amorphous SiO$_2$ after drying, with 1.4 free OH/nm² and exposed, strained Si centers, C atom (bonded to H and 2 C; one of 4 alike) of intact adsorbed benzotriazole, surface coverage 0.69 nm⁻²
functional: r2SCAN+rVV10
remark: one small patch, and a learned potential made the glass; the surface is metastable, as it has a lower form
r(C-H): 1.08 Å
minimum C–C bond length: 1.38 Å
maximum C–C bond length: 1.40 Å
height above the topmost non-hydrogen atom of the adsorbate-free surface: 0.6 Å